Simulation summary

r²SCAN on HSE06 geometries predicts that the complex formed by substitutional aluminum on the zirconium site and substitutional gallium on the zirconium site in monoclinic ZrO2 in P21/c, #14 (charge -1, spin 1/2, about C1 symmetry, nucleus: Ga with 4 O at 1.91 to 1.93 Å, part of the defect, 2.69 Å from the atom with the most spin) (remark: this charge is never the stable one) has a CQ(⁶⁹Ga) of 33.1 MHz and an atomic spin population (Voronoi partitioning) of -0.004 electrons.